Calculated properties

Crystal & Symmetry & System & Functional & Result \\
\hline
orthorhombic Ta$_{3}$W$_{3}$Mo$_{2}$ & Amm2 & neutral vacant Ta site (Va$_{Ta}$) (next to 2 Mo, 2 Ta and 4 W), 32-atom supercell & DFT-HSE06 & density of states N(E) averaged over approximately E$_{F}$ ± 0.4 eV 0.532 states/eV per atom \\
tetragonal NiAl$_{2}$O$_{4}$ & I4$_{1}$/amd & Zn at the Ni position (Zn$_{Ni}$), 1 in every 4 substituted & AM05 & density of states N(E) averaged over approximately E$_{F}$ ± 0.4 eV 0.350 states/eV per atom; spin polarisation in the vicinity of the Fermi level -99.90 %; total spin magnetic moment of the cell 6 μ_B; largest local magnetic moment (spin contribution) 1.598 μ_B \\
tetragonal ZrNi$_{2}$Si$_{2}$ & I4/mmm & Ge at the Ni position (Ge$_{Ni}$), 1 in every 10 substituted & r²SCAN+rVV10 & density of states N(E) averaged over approximately E$_{F}$ ± 0.4 eV 0.426 states/eV per atom \\
monoclinic Hf$_{4}$Zr$_{2}$CN$_{5}$ & C2/m & P at the N position (P$_{N}$) (site 2 of 3), 1 in every 15 substituted & DFT-r2SCAN & density of states N(E) averaged over approximately E$_{F}$ ± 0.4 eV 0.282 states/eV per atom \\
TaWSi4 & C2/m & Ge substituting for Si (next to 5 Si, 4 Ta and 1 W), 1 in 24 & r²SCAN+SOC & density of states N(E) averaged over approximately E$_{F}$ ± 0.4 eV 0.232 states/eV per atom \\
tetragonal SrMgPdGe$_{2}$ & I-4m2 & Cd at the Pd position (Cd$_{Pd}$), 1 in every 5 substituted & HSE12 & density of states N(E) averaged over approximately E$_{F}$ ± 0.4 eV 0.206 states/eV per atom \\
trigonal PtAgBi$_{2}$ & P-3m1 & Mg at the Bi position (Mg$_{Bi}$), 1 in every 18 substituted & GAM & density of states N(E) averaged over approximately E$_{F}$ ± 0.4 eV 0.357 states/eV per atom \\
tetragonal Ca$_{4}$Bi$_{2}$Sb & I-42d & - & r²SCAN+D3(BJ) & density of states N(E) averaged over approximately E$_{F}$ ± 0.4 eV 0.567 states/eV per atom \\
MgPd5Zn2 & I4/mmm & - & DFT-PBEsol & density of states N(E) averaged over approximately E$_{F}$ ± 0.4 eV 0.296 states/eV per atom \\
trigonal Ca$_{3}$In$_{4}$Ge$_{2}$ & P31m & neutral vacant In site (Va$_{In}$) (9-fold site), 27-atom supercell & DFT-HSE06 & density of states N(E) averaged over approximately E$_{F}$ ± 0.4 eV 0.293 states/eV per atom \\
orthorhombic Mg$_{4}$La$_{2}$IrCu & Amm2 & neutral Ir-on-Mg antisite (Ir$_{Mg}$) (next to 1 Cu, 2 Ir, 5 La and 4 Mg), 24-atom supercell & r²SCAN+D3(BJ) & density of states N(E) averaged over approximately E$_{F}$ ± 0.4 eV 0.569 states/eV per atom \\
orthorhombic Sr$_{2}$MgAu$_{4}$In$_{3}$ & C222 & Pt at the Au position (Pt$_{Au}$) (site 1 of 3), 1 in every 12 substituted & DFT-PBEsol & density of states N(E) averaged over approximately E$_{F}$ ± 0.4 eV 0.481 states/eV per atom \\
hexagonal Ti$_{4}$Ir$_{3}$ & P6$_{3}$/m & - & r²SCAN+SOC & density of states N(E) averaged over approximately E$_{F}$ ± 0.4 eV 0.599 states/eV per atom \\
tetragonal Ti$_{5}$Te$_{4}$ & I4/m & Zr at the Ti position (Zr$_{Ti}$) (7-fold site), 1 in every 15 substituted & DFT-PBEsol & density of states N(E) averaged over approximately E$_{F}$ ± 0.4 eV 0.822 states/eV per atom \\
trigonal NbW$_{3}$S$_{6}$Te$_{2}$ & P3m1 & N at the S position (N$_{S}$) (site 2 of 6), 1 in every 18 substituted & r²SCAN+SOC & density of states N(E) averaged over approximately E$_{F}$ ± 0.4 eV 0.337 states/eV per atom \\
Mg5YPt & Cmcm & Cu substituting for Pt, 1 in 6 & DFT-HSE06 & density of states N(E) averaged over approximately E$_{F}$ ± 0.4 eV 0.404 states/eV per atom \\